| formula | space group | case | functional | remark | result |
|---|---|---|---|---|---|
| grain boundary diffusion of Co along the Σ3(111)[11̄0] symmetric tilt boundary of fcc Cu | - | - | r²SCAN | this method missed its lab check | segregation energy, E_seg, with respect to the most stable bulk site in Cu (negative for attraction) 0.01 eV |
| amorphous Ga-Zn oxide (Ga:Zn = 1:2) | - | Zn atom (bonded to 3 O; to 4 O without the defect; 1.85 Å from the defect) at an O vacancy with one H 3.9 Å away (charge -1; as H on metal; the missing O was bonded to 1 Ga and 3 Zn; the metals nearest to the vacant site are Zn at 1.5 Å, Zn at 1.6 Å, Zn at 1.8 Å, Zn at 2.0 Å and Zn at 3.3 Å) | LAK on r2SCAN geometries | such values missed their lab check; a learned potential made the glass; metals trap two of the electrons, and in HSE06 such forms are almost never as stable as charge +1; the sign means little, as η is near 1 | zinc-67 quadrupolar coupling C_Q -19.8 MHz |
| amorphous Si4O5N2 | - | reaction Si-O + H2 → Si-H + H-O of one molecule with one Si-O bond, at one 1.63 Å bond picked as typical, with the attacked Si bonded to 2 O and 2 N, and the leaving O to 2 Si at an angle of 152° to the bond | rev-vdW-DF2 on r2SCAN+rVV10 geometries | not checked against measurements; a learned potential made the glass | energy of the molecular precursor state relative to the gas-phase molecule plus the empty glass -0.16 eV |
| single Zr atom adsorbed on a suspended 2H-MoSe₂ monolayer | - | - | r2SCAN+rVV10 | the same atoms are lower as another defect; not checked against measurements | E_f (q = 0) vs. hcp Zr 3.56 eV |
| the transition state of the gas-phase ligand exchange MoO2Br2 + Ga(CH3)3 → MoO2(CH3)Br + Ga(CH3)2Br | - | singlet path | ωB97X-D3(BJ) | - | bond-breaking Mo···Br distance 2.41 Å; MBO of the breaking Mo–Br bond 1.07; bond-breaking Ga···C distance 2.04 Å; MBO of the breaking Ga–C bond 0.79; length of the forming Mo–C bond 2.89 Å; Mo–C Mayer bond order (forming bond) 0.30 |
| baddeleyite-type HfO₂ | - | O monovacancy adjacent to a C-on-O substitution, on O bonded to 4 Hf at 2.20 Å on average and O bonded to 3 Hf at 2.08 Å on average, magnetization 0 μB per cell at charge +2 and 1 μB per cell at charge +1, not the lowest-energy form at charge +2 | DD-r2SCAN | one charge is never the lowest (negative U); a lower electronic state was found; such values missed their lab check | E_rel (q = +2, from the q = +1 geometry) 1.51 eV; E_rel (q = +1, from the q = +2 geometry) 3.45 eV |
| cubic BAs | F4̄3m | Cr-on-B substitution, lowest formation energy configuration for each q | HSE | not checked against measurements | (0/+1) charge transition level above the VBM 0.30 eV; ∂(ε(+1/0) − E_VBM)/∂P 1 meV/GPa; linear pressure coefficient of E_CBM − ε(+1/0) -7 meV/GPa |
| atomic C adsorbate on the Al termination of RuAl(100) after preadsorption of CO to a surface density of 11.2 per nm² | - | in-plane cell area 1.07 nm² | optB88-vdW//rev-vdW-DF2 | the same calculation in rev-vdW-DF2 missed its lab check on clean surfaces; an adsorbed state may be short-lived | E_form using CH₄ gas and H₂ gas as references 3.21 eV; ΔE_ads relative to the clean surface (positive = weaker adsorption) 0.74 eV |